crystal	case	functional	remark	electron impact energy at maximum σ_ion [eV]
gaseous BMe(OH)	name: hydroxo(methyl)boron	binary-encounter-Bethe (BEB) theory on G0W0 levels//ωB97X-D3(BJ)	not checked against measurements	76
gaseous SbHF2	name: difluorohydridoantimony	binary-encounter-Bethe (BEB) theory on G0W0 levels//ωB97X-D3(BJ)	not checked against measurements	89